Simulation summary

We ran vdW-DF-C09 on La3Y2Bi4Sb (Imm2) (remark: doubtful: it includes the strain energy of another functional's geometry) and found that its energy of mixing from La5Bi4Sb and Y5Bi4Sb in the Immm structure is 19.61 meV/atom.